Q: What does PET-OMat-S (machine-learned potential) give for Hf5ZrN6 (No. 10)?
A: The lowest zone-centre optic mode frequency (negative when imaginary) is 102.6 cm^-1.

Q: What does PET-OMat-S (machine-learned potential) give for antifluorite magnesium plumbide (-0.75% biaxial strain in the (001) plane)?
A: The lowest zone-centre optic mode frequency (negative when imaginary) is 163.7 cm^-1.

Task: estimate the PBEsol result for CaZnO2 (No. 141).
Answer: lowest zone-centre optic mode frequency (negative when imaginary) -119.9 cm^-1

Task: estimate the PET-MAD-S 1.6 (machine-learned potential) result for CdZnTe2 (P3m1) (+1% biaxial strain in the (0001) plane).
Answer: lowest zone-centre optic mode frequency (negative when imaginary) 35.96 cm^-1

Task: estimate the PBEsol result for K2Na2OI2 (No. 139).
Answer: lowest zone-centre optic mode frequency (negative when imaginary) 15.51 cm^-1, mean electronic dielectric constant ε∞ 3.227 and n_avg (long-wavelength limit, mean over directions) 1.796

Task: estimate the SevenNet-0 (machine-learned potential) result for MgZnFe2F10 (C2) (remark: not the ground state).
Answer: lowest zone-centre optic mode frequency (negative when imaginary) 15.26 cm^-1

Task: estimate the PET-OMAD-S (machine-learned potential) result for GaAlP2 (P3m1) (on the lattice of GaAlAs2).
Answer: lowest zone-centre optic mode frequency (negative when imaginary) 96.00 cm^-1

Q: What does GFN1-xTB (tight binding) give for Al5P2As3 (No. 160)?
A: The lowest zone-centre optic mode frequency (negative when imaginary) is 41.10 cm^-1.